Formula & Space group & System & Functional & Remark & Result \\
\hline
C$_{2}$H$_{6}$ adsorbate on the Si termination of HfSi(210) (axis convention b < c < a) & - & - & rev-vdW-DF2 & this method missed its lab check on binding energies & Gibbs adsorption energy within the harmonic approximation at 200 °C and 10 Pa 0.63 eV; Gibbs adsorption energy within the harmonic approximation at 300 °C and 10 Pa 0.84 eV; Gibbs adsorption energy within the harmonic approximation at 400 °C and 10 Pa 1.04 eV \\
amorphous Al2O3 between TiN(001) electrodes with 5.2 more O per nm² & - & N atom (bonded to 1 N at 1.35 Å and 3 Ti at 1.94 to 2.20 Å; bonded to the added N; in the electrode's outer plane) at interstitial N (1.0 Å outside the electrode's outer plane) in a stack & PBEsol ΔSCF on r2SCAN geometries & atoms' shifts narrowly missed their lab check; one small model of the interface; the stack has a lower, rebuilt form; includes a wider rearrangement of the stack; atoms move off their sites & N 1s chemical shift relative to the same atom in the absence of the defect 1.35 eV; N 1s initial-state shift referenced to the same atom without the defect 1.17 eV; N 1s ΔBE, final-state part (with defect minus without, same atom) 0.18 eV \\
antiparallel bilayer of boron phosphide on WS2 in AbA Ac stacking & - & stacking order: bottom → top, anions: uppercase, in-plane lattices: strained to match & r2SCAN+rVV10 & not checked against measurements & energy relative to AbA Ba stacking 25.48 meV per unit cell; vdW gap d$_{vdW}$ (atomic plane to atomic plane) 3.775 Å; Δφ (electrostatic potential in vacuum, above minus below) 71.6 mV \\
CF$_{3}$CO adsorbed on the Rh(111) surface precovered with 4.0 × 10^14 CO/cm² & - & supercell area of 1.01 nm² & rev-vdW-DF2 & this method missed its lab check on clean surfaces & E$_{form}$ using H$_{2}$O, CH$_{4}$, HF and H$_{2}$ gases as references 3.71 eV; shift in adsorption energy vs. the clean surface (positive if weaker) 0.08 eV \\
α-cristobalite SiO$_{2}$(101) surface with a coverage of 4.9 Cl/nm² & - & etch step (*O)3SiCl + HF(g) → (*O)3SiF + HCl(g) (HF replacing Cl), cell area 1.63 nm² & HSE06-D3(BJ)//r2SCAN+rVV10 & r2SCAN+rVV10 missed its lab check on barriers & intrinsic activation barrier (referenced to the adsorbed reactants) 1.40 eV; barrier height relative to the separated reactants 1.22 eV; backward activation energy E$_{a}$,b (adsorbed products as reference) 1.84 eV; overall reaction barrier, taken as the greatest climb from any state to a later one on the energy profile including desorption 1.40 eV \\
reaction MoOCl(g) + e⁻ → MoCl(g) + O⁻(g) & - & - & r2SCAN-D4//ωB97X-D3(BJ) & not checked against measurements & thermochemical threshold at 0 K 4.80 eV \\
corundum (Al$_{2}$O$_{3}$) & - & zinc-on-aluminum substitution ($\mathrm{Zn_{Al}}$), charge +1, spin 1, about C3 symmetry, nucleus: Zn with 6 O at 1.93 to 2.08 Å, part of the defect, 2.08 Å from the atom with the most spin & r2SCAN on HSE06 geometries & - & eQV_zz/h (⁶⁷Zn) 7.71 MHz; N↑ − N↓ in the atom's Voronoi cell 0.204 electrons \\
ZnGaInO$_{4}$ & P2/m & silicon-on-gallium substitution ($\mathrm{Si_{Ga}}$), Ga and Zn ordered in rows, charge +1, Cs symmetry, local vibrational mode: the highest of 4, mainly a stretch of O-Si & HSE06 at r2SCAN's lattice & its lab check passed, but had no case like this & harmonic wavenumber ν̃ 906 cm-1 \\
2H-MoS$_{2}$ & - & gadolinium-on-molybdenum substitution ($\mathrm{Gd_{Mo}}$), using elemental reference phases for the atomic chemical potentials & rev-vdW-DF2 with HSE06 band edges & not converged with the cell's size; the guest's 4f shell is frozen; not checked against measurements & energy of defect formation with the Fermi level at the gap centre 0.58 eV; energetically most favorable charge state, Fermi level halfway between VBM and CBM -1 e \\
unmodified ruthenium (0001) & - & ordered monolayer of the phosphonic acid C12H27O3P (R-PO(OH)2 → RPO3* + H2, R = dodecyl), molecules packed at 4.54 per nm², 2 to a cell & rev-vdW-DF2 & this kind of calculation missed its lab check; such changes were mostly too negative & ΔWF upon coating -1.24 eV \\
Sc on W's site in free-standing monolayer 2H-WSe2 & - & - & HSE06 hybrid DFT & the spin is unsure; may be a broken-symmetry spin state; such sites, shapes and spins missed their lab check & total spin magnetisation (q = +1) 0.0 μB \\
180° DW on (10$\bar{1}$0) in wurtzite-type AlN & - & zigzag IDB* & r2SCAN+rVV10 & not checked against measurements & domain wall formation energy per unit area 256.8 mJ/m²; ΔE‡ for a one-step displacement of the whole domain wall, per wall area 535.9 mJ/m²; electric field at which the barrier to whole-wall motion vanishes at 0 K 29 MV/cm; difference in polarization between the domains on either side of the wall 269.7 μC cm⁻² \\
gaseous CoCp(NH3) & - & name: ammine(cyclopentadienyl)cobalt & ωB97X-D3(BJ) & - & zero-point energy correction 3.298 eV \\
amorphous In-Zn oxide (In:Zn = 1:5) & - & Zn atom (bonded to 4 O; 3.90 Å from the defect) at an O vacancy holding two H (charge 0; as two H on metals; the missing O was bonded to 1 In and 3 Zn; nearest metals Zn at 2.0 Å, Zn at 2.1 Å, In at 2.4 Å, Zn at 2.6 Å and Zn at 2.6 Å) & r2SCAN meta-GGA & not checked against measurements; a learned potential made the glass; with the core hole its sign may differ & initial-state Zn 1s core-level binding energy shift relative to the Zn average in the defect-free film 0.29 eV; defect-induced initial-state shift in the Zn 1s binding energy of the same atom -0.12 eV \\
non-crystalline HfO$_{2}$ with 6.7 surface OH groups per square nanometer & - & HfCl4 adsorbed on a full inhibitor layer of acetic acid (bound by AcOH + OH* → C2H3O2* + H2O; 6.7 per nm²), cell footprint 1.19 nm², gas pressure set to 10 Pa & transition-state theory on HSE06-D3(BJ)//r2SCAN+rVV10 & not checked against measurements; one patch of a glass that a learned potential made; with estimated vibrations & log10 of the equilibrium site occupancy (fraction of sites) by the intact molecule at 250 °C, neglecting reactions -0.1 \\
amorphous In-Ga oxide (In:Ga = 1:1) & - & O atom (bonded to 3 Ga at 1.82 to 2.05 Å), defect-free, quenched sample 3 & HSE06 on r2SCAN geometries & such values missed their lab check; a learned potential made the glass & ¹⁷O C_Q 4.76 MHz \\
β-Si$_{3}$N$_{4}$ (0001) with surface densities of 6.0 nm⁻² for NH$_{2}$ and 6.0 nm⁻² for NH & - & Hf atom (bonded to 4 O, and to N of the surface) of intact adsorbed Hf(OEt)4, surface coverage 0.67 nm⁻² & r2SCAN ΔSCF on r2SCAN+rVV10 geometries & its lab check passed, but had no case like this; its calibration, in a metal, may not carry over; less sure for a transition metal in a compound & BE(Hf 4f7/2) relative to E$_{vac}$ of the surface prior to adsorption (single-line experimental calibration) 20.10 eV \\
the gas-phase dissociative electron attachment e⁻ + Ga(MeCp) → Ga⁻ + MeCp & - & - & r2SCAN-D4//ωB97X-D3(BJ) & not checked against measurements; an atom's spin-orbit lowering may be too small & thermochemical threshold at 0 K 3.04 eV \\
cyclo-C(CCH$_{3}$)CHCHCHCH_ads at the Al/Ni-terminated NiAl(110) surface & - & - & RPBE//rev-vdW-DF2 & the same calculation in rev-vdW-DF2 missed its lab check & energy of formation from CH$_{4}$(g) and H$_{2}$(g) 10.05 eV \\
pair of neutral Rh and Ir atoms in vacuum & - & lowest state found, E(AB) − E(A) − E(B) & scalar-relativistic MP2 & not checked against measurements & two-body interaction energy at 0.4 Å separation 7812.0 eV; two-body interaction energy at 1 Å separation 245.0 eV \\
gaseous AsHI & - & name: hydridoiodoarsenic & PBE0-D3(BJ)//ωB97X-D3(BJ) & not checked against measurements & vertical ionization energy 8.56 eV; ionization energy (adiabatic) 8.53 eV; adiabatic electron affinity (AEA) 1.64 eV \\
hydrogenated amorphous silicon carbon nitride (SiCN:H) with 39 at.% H (model composition Si$_{36}$N$_{22}$C$_{28}$H$_{54}$) & - & reaction Si-N + HCl → Si-Cl + H-N of one molecule with one Si-N bond, at one 1.77 Å bond picked for a low transition state, with the attacked Si bonded to 1 H, 1 N and 2 C, and the leaving N to 1 H and 2 Si at angles of 114° and 121° to the bond & transition-state theory on r2SCAN+rVV10 & not checked against measurements; the glass is a bond-switching model; may be several orders of magnitude too high; the highest of 2 saddles; a higher saddle may lie on the way; no tunnelling or back reaction & log₁₀ of the elementary-step rate constant in s⁻¹ once the molecule has reached the bond, at 25 °C 7.4; log10 per-bond rate (s⁻¹, equilibrated with 1 bar of gas, 25 °C) 6.7 \\
Al$_{2}$Cu & I4/mcm & substrate-free layer, 0.99 nm thick, parallel to the (110) plane, 9 atomic layers, Al termination on both faces, as-cut d$_{12}$ = 1.35 Å to the subsurface Al layer, ordered F overlayer on the top face, coverage 4.9 atoms nm⁻² & RPBE on rescaled r2SCAN geometries & this method missed its lab check on elements' work functions & average work function of the top and bottom surfaces 4.26 eV \\
amorphous In-Ga-Zn-O (In:Ga:Zn = 5:1:3) & - & O atom (neighbours Ga at 1.89 Å (which has 4 O), Zn at 2.02 Å (4 O), In at 2.24 Å (6 O), In at 2.42 Å (5 O); 2.7 Å from the defect) at an O vacancy (charge 0; the missing O was bonded to 4 In; nearest metals In at 1.7 Å, In at 1.9 Å, In at 2.1 Å, In at 2.6 Å and Zn at 3.2 Å) & LAK ΔSCF on r2SCAN geometries & not checked against measurements; a learned potential made the glass; it may ionize in a larger cell & ΔE$_{B}$(O 1s) with respect to the pristine-film O average -0.08 eV \\